Calculated properties

When single Cd atom on suspended h-BN monolayer with a tetravacancy centred on one N whose 6 edge atoms are each terminated by one H (where it lands) is calculated with r2SCAN+rVV10 (remark: this method missed its lab check), the magnitude of z relative to the sheet midplane is 3.13 angstrom.
When one Fe adatom on unsupported graphene with a double vacancy whose 4 dangling bonds are each capped by one H (at its deepest site) is calculated with r2SCAN+rVV10, the magnitude of z relative to the sheet midplane is 0.16 angstrom, the net Bader charge of Fe is 0.90 e, the Hirshfeld spin moment of Fe is 1.78 Bohr magnetons, the total spin magnetic moment is 2 Bohr magnetons, the nearest-neighbor Fe–H distance is 1.79 angstrom and the nearest-neighbor Fe–C distance is 1.98 angstrom.